Simulation summary

## Nb$_{2}$Mo$_{2}$AlC$_{3}$ (space group #194), B$_{i}$ center
r2SCAN meta-GGA results
change in total cell magnetisation on addition of one boron atom: 0.00 Bohr magnetons

## YHfN2 (space group R-3m), interstitial B
r2SCAN meta-GGA results
change in total cell magnetisation on addition of one boron atom: 0.00 Bohr magnetons

## CaPd6Bi (space group P4/mmm), interstitial B
revTPSS results
change in total cell magnetisation on addition of one boron atom: 0.00 Bohr magnetons